DFT results

| Formula | Symmetry | Method | Elastic stiffness C11 [GPa] | Elastic stiffness C12 [GPa] | Elastic stiffness C13 [GPa] | Elastic stiffness C33 [GPa] | Elastic stiffness C44 [GPa] | Elastic stiffness C14 [GPa] |
|---|---|---|---|---|---|---|---|---|
| rhombohedral Hf3Ni8Ga | R3m, no. 160 | r²SCAN | 313 | 139 | 120 | 334 | 63.7 | -5.8 |